solid Hf(C13H14)(OMe)(Me) (C13H14 has SMILES CC(C)(c1ccc[cH-]1)c1ccc[cH-]1), P21/c molecular solid, 4 f.u. in each primitive cell, hypothetical packing borrowed from the analogous zirconium compound | r2SCAN-D4//rev-vdW-DF2 (remark: the same calculation in rev-vdW-DF2 missed its lab check on differences between like compounds) | static energy of sublimation ΔE_sub, phonons and molecular vibrations excluded: 97.9 kJ mol⁻¹ | molar sublimation enthalpy Δ_subH_m(298 K): 93.5 kJ mol⁻¹ | D4 dispersion correction to the static sublimation energy: 60.4 kJ mol⁻¹
a free-standing (010) film of 6 cation layers cut from polar orthorhombic (Pca21) Hf0.5Zr0.5O2, polar axis c, Hf and Zr in alternate planes, in-plane lattice relaxed, with areas as cut, bare | r2SCAN+rVV10 (remark: not checked against measurements) | average cation Bader charge in cation layer 1 from the surface (averaged over both surfaces): 2.58 e | average cation Bader charge in cation layer 2 from the surface (averaged over both surfaces): 2.66 e | average cation Bader charge in cation layer 3 from the surface (averaged over both surfaces): 2.67 e
the reaction CH3CH(CH2)OH* → CH3C(CH2)OH* + H* on Cu(111) | optB88-vdW//rev-vdW-DF2 (remark: not checked against measurements) | reaction energy relative to isolated adsorbed species, without coadsorbate interactions: -0.05 eV
gas-phase reaction e + AlH3(AsH3) → AlH2(AsH3) + H⁺ + 2e | CCSD(T)//ωB97X-D3(BJ) (remark: not checked against measurements) | thermodynamic energy threshold E_thr at 0 K: 17.20 eV
3C-SiC (space group F-43m) with 1.56% of the C atoms replaced by Ga (7.6×10²⁰ cm⁻³), non-SOC calculation, ordered array of neutral impurities, host at its undoped r2SCAN lattice constants | DFT (r2SCAN) (remark: not checked against measurements; one dopant per cell can't show mixed charge states) | host-band free-carrier density normalised to the dopant density: 0.00
one adsorbed Cu atom on an Mo(110) substrate, no reaction with the surface | DFT (PBEsol) (remark: the same calculation in r2SCAN+rVV10 missed its lab check) | adsorption energy relative to the isolated gas-phase atom (positive = exothermic): 3.74 eV
Al3Ni (Pnma), randomly placed Al atoms on Ni sites, 6.2 per 100 lattice sites, or 25% of the Ni sites | DFT (PBEsol) (remark: many defects may have changed form on relaxing; a cell changed shape, which a film might not allow) | closest Ni···Ni contact: 3.61 angstrom | smallest separation between any nickel atom and its nearest aluminum neighbour: 2.32 angstrom | closest Al···Al contact: 2.52 angstrom
AlN(0001) with every outermost Al atom capped, 75% by NH2 and 25% by NH3, reaction N-H* + MoO2Cl2 → N-MoO2Cl* + HCl, cell footprint 1.00 nm², gas pressure set to 10 Pa | transition-state theory on r2SCAN+rVV10 (remark: not checked against measurements; other bonds change too; the adsorbed by-product has given its proton to another atom; the polar slab has an unscreened field) | kB T² d ln k_des/dT for the gaseous product at 250 °C: 0.81 eV | log10 of the pre-exponential of the product desorption step in s⁻¹ at 250 °C: 16.6 | log10[k_des(product) (s⁻¹)] at 250 °C: 8.8
gas-phase dissociation GaHMeCl⁻ → GaMeCl + H⁻ | ωB97M-V//ωB97X-D3(BJ) (remark: not checked against measurements) | reaction energy for dissociation at 0 K: 3.07 eV
gaseous InBr3(PMe3), name: tribromo(trimethylphosphine)indium | ωB97M-V without VV10//ωB97X-D3(BJ) | dipole moment: 8.20 D
monoclinic ZrO2 (P21/c), N on O's site next to a vacancy of O, charge 0, spin 1/2, on the O site with 4 Zr at a mean 2.21 Å and the O site with 3 Zr at a mean 2.09 Å, about C1 symmetry, nucleus: Zr with 7 O at 2.06 to 2.28 Å, 3.39 Å from the atom with the most spin | PBEsol on HSE06 geometries (remark: hardly checked against measurements for such a metal; the orbital term is left out, and may be large; the isotropic part lacks core polarization) | Zr-91 spin-dipolar hyperfine constant A_dip (A∥ = A_iso + 2A_dip): -0.43 MHz
3C-carborundum, Sb(Si) center, N_defect = 1e20 cm^-3, charge state +1, free-carrier scattering omitted | r2SCAN + T-matrix and Boltzmann transport (remark: this method missed its lab check on dopants that give free carriers; the defect's scattering is probably a little low) | average defect scattering rate of 2 THz phonons from the force-constant difference alone: 0.011 ns⁻¹ | average defect scattering rate of 3 THz phonons from the force-constant difference alone: 0.080 ns⁻¹ | average defect scattering rate of 4 THz phonons from the force-constant difference alone: 0.37 ns⁻¹ | average defect scattering rate of 6 THz phonons from the force-constant difference alone: 3.7 ns⁻¹ | average defect scattering rate of 8 THz phonons from the force-constant difference alone: 29 ns⁻¹ | average defect scattering rate of 12 THz phonons from the force-constant difference alone: 18 ns⁻¹
a-HfO2 (6.7 OH/nm²), C atom (bonded to H and 2 C; one of 5 alike) of intact adsorbed aniline, coverage = 0.84/nm2 | r2SCAN+rVV10 (remark: one small patch, and a learned potential made the glass) | length of the C–H bond: 1.09 angstrom | C-C bond distance: 1.39 angstrom | perpendicular height above the outermost heavy atom of the adsorbate-free substrate: 0.3 angstrom
the reaction Ni(CH2CCH2)* → Ni* + CH2CCH2* on Si-terminated NiSi2(111) | harmonic transition-state theory on optB88-vdW//rev-vdW-DF2 (remark: the same calculation in rev-vdW-DF2 missed its lab check on barriers; the saddle has no imaginary mode on a rigid slab) | lg(k_fwd/s⁻¹) at 200 °C: 10.6 | lg(k_fwd/s⁻¹) at 300 °C: 11.0 | lg(k_fwd/s⁻¹) at 400 °C: 11.3 | log10 of the backward rate constant in site⁻¹ s⁻¹ at 300 °C and unit coverages: 8.8
gas-phase dissociation IrCp(CO)2⁺ → IrCp(CO)⁺ + CO | ωB97M-V//ωB97X-D3(BJ) (remark: not checked against measurements; far from the other functionals) | reaction energy for dissociation at 0 K: 2.33 eV
one Ta atom on a substrate-free 1T-HfS2 single layer with an isolated S vacancy in the upper atomic plane of S, at the highest point of the minimum-energy path through the sheet | r2SCAN+rVV10 | z coordinate relative to the sheet's mid-plane: -0.30 angstrom | Ta Bader charge: 0.94 e | closest Ta–S distance: 2.35 angstrom | closest Ta–Hf distance: 2.77 angstrom | deformation energy, E_def, of the 2D sheet: 4.57 eV
antipolar orthorhombic (Pbca) ZrO2 with Sb on 18.8% of the cation sites and compensating vacancies on 4.69% of the O sites, stress-free, one quasi-random Zr26Sb6O61 cell | HSE06 on r2SCAN+rVV10 geometries (remark: not checked against measurements; a more distorted form of the stress-free antipolar phase is lower) | calculated band gap Eg (counting any defect levels): 2.93 eV
a-Si3N4 with an areal density of 4.3 per nm² for NH2 and 4.3 per nm² for NH, reaction N-H* + Hf(MeCp)2Me(OMe) → N-Hf(MeCp)2Me* + MeOH (Hf(MeCp)2Me(OMe) = methoxo(methyl)bis(methylcyclopentadienyl)hafnium) at a full inhibitor layer of butanal (bound by butanal → C4H8O*; 0.9 per nm²), cell footprint 1.16 nm², gas pressure set to 10 Pa | transition-state theory on optB88-vdW//r2SCAN+rVV10 (remark: not checked against measurements; its edge-sharing tetrahedra may be unusually reactive; one patch of a glass that a learned potential made; the slab has a lower form; with estimated vibrations) | log k (base 10, k in s⁻¹) for the surface reaction from the adsorbed state at 250 °C: -1.1
N-for-O substitution in amorphous Ga-Zn oxide with 1 Ga to every 5 Zn, threefold O site in the pristine host, with Ga at 1.81 Å and Zn at 1.86 and 1.92 Å | HSE06 (relaxed in HSE06) (remark: a learned potential made the glass; not checked against measurements, and a related check on crystals missed; one site in one model; includes a lasting rearrangement of the glass) | (+/0) charge transition level below the CBM: 0.43 eV | (+/−) charge transition level above the VBM: 2.04 eV | (+/0) charge transition level above the VBM: 2.13 eV
the gas-phase dissociative ionization e⁻ + SbO2Cl → SbO2⁺ + Cl + 2 e⁻ | B2GP-PLYP-D3(BJ)//ωB97X-D3(BJ) (remark: not checked against measurements; a ground state's spin is unsure) | thermodynamic energy threshold E_thr at 0 K: 12.85 eV
elementary step *H2O2 → 2 *OH on Rh(111) in the presence of 6.0 preadsorbed CH3C species per nm², cell cross-section 1.01 nm^2 | r2SCAN+rVV10//rev-vdW-DF2 (remark: the same calculation in rev-vdW-DF2 missed its lab check on clean surfaces' barriers; any barrier to entering the layer is left out; the slab's lower magnetic state isn't used) | ETS − E(gas-phase reactant): -0.66 eV
amorphous In-Ga-Zn oxide (In:Ga:Zn = 1:1:2), Zn atom (with a share of the trapped electrons; neighbours O at 1.97, 2.00 and 2.01 Å; nearest metal In at 2.53 Å; 2.34 Å from the defect) at an O vacancy holding one H (charge -1; as H on metal; the missing O was bonded to 1 In, 1 Ga and 2 Zn; nearest metals Zn at 2.1 Å, In at 2.3 Å, Zn at 2.3 Å, Ga at 2.5 Å and Ga at 3.4 Å) | LAK ΔSCF on r2SCAN geometries (remark: not checked against measurements; a learned potential made the glass; metals trap two of the electrons, and in HSE06 such forms are almost never as stable as charge +1; includes a lasting rearrangement of the glass; without the cell's charged background, about 0.2 eV higher per unit of positive charge) | ΔEB(Zn 2p) with respect to the pristine-film Zn average: 0.06 eV
initially bare anatase TiO2(101), after replacing 1.7 O per nm² by S, 1.16 nm^2 surface supercell | RPBE//r2SCAN+rVV10 | shift of the vacuum level from the unmodified surface, relative to the potential deep in the slab: 0.34 eV
vapor-phase SiF2 insertion into a bond of SiH2Cl2 producing SiHCl2SiHF2 | PW6B95-D3(BJ)//ωB97X-D3(BJ) (remark: the same calculation in ωB97M-V missed its lab check on activation energies) | activation enthalpy at 298 K relative to the separated reactants on the singlet surface: 99.2 kJ mol⁻¹
polar orthorhombic HfO2 (space group Pca2_1) with 3.12% of the cations replaced by La and 3.12% by Nb, fully relaxed, single Hf30LaNbO64 SQS | DFT-LDA (remark: not checked against measurements) | Hill average of the bulk modulus, KH: 231 GPa | shear modulus (Voigt–Reuss–Hill average): 115 GPa
wurtzite Al0.67Sc0.33N with Ca on 4.17% of the cation sites and Ti on 4.17% of the cation sites, stress-free, one quasi-random Al28Sc16Ti2Ca2N48 cell | r2SCAN+rVV10 | unit-cell volume per cation site: 23.64 Å³ | axial ratio: 1.515 | average internal structural parameter u: 0.3980
gas-phase dissociation LuMe → Lu + CH3 | CCSD(T)//ωB97X-D3(BJ) (remark: not checked against measurements; an atom's spin-orbit lowering may be too small) | BDE at 0 K: 3.15 eV
isolated B⁰–P⁰ atom pair, zero of energy at infinitely separated atoms, lowest electronic state obtained | scalar-relativistic r2SCAN (remark: not checked against measurements) | interatomic potential energy U(r) at r = 0.7 Å: 82.11 eV | interatomic potential energy U(r) at r = 0.8 Å: 53.49 eV | interatomic potential energy U(r) at r = 0.9 Å: 34.71 eV | interatomic potential energy U(r) at r = 1 Å: 21.33 eV | interatomic potential energy U(r) at r = 1.1 Å: 11.81 eV | interatomic potential energy U(r) at r = 1.2 Å: 5.389 eV
interstitial O in amorphous In-Zn oxide (In:Zn = 1:3), at a site where it rests at charge 0 as a peroxide ion, with O bonded to Zn at 2.06 Å, Zn at 2.06 Å, In at 2.40 Å, and O bonded to Zn at 1.96 Å, Zn at 2.16 Å, Zn at 2.24 Å | hybrid DFT (HSE06) (remark: a learned potential made the glass; not checked against measurements, and a related check on crystals missed; a single hole may be bound too weakly; one site in one model; includes a lasting rearrangement of the glass; a lower form of another sort isn't counted) | (−/2−) charge transition level below the CBM: 1.66 eV | (−/2−) charge transition level above the VBM: 0.47 eV
h-boron nitride, Ge(B) center | hybrid DFT (HSE06) (remark: the host's gap may be too narrow; this method missed its lab check) | (+/0) charge transition level above the VBM: 2.95 eV | (+/0) charge transition level below the CBM: 2.56 eV | (0/−) charge transition level above the VBM: 3.35 eV | (0/−) charge transition level below the CBM: 2.17 eV
La7Ir3 (P63mc), r2SCAN structure | DFT (r2SCAN) | mean Fermi velocity vF: 2.28 ×10⁵ m/s
dissociation of adsorbed MoO2NBr into adsorbed MoO2N and Br on Mo/N-terminated β-Mo2N(001) | harmonic transition-state theory on rev-vdW-DF2 (remark: this method missed its lab check on barriers) | lg(k_fwd/s⁻¹) at 200 °C: 12.3 | lg(k_fwd/s⁻¹) at 300 °C: 12.4 | lg(k_fwd/s⁻¹) at 400 °C: 12.4 | log10 of the backward rate constant in site⁻¹ s⁻¹ at 300 °C and unit coverages: 8.4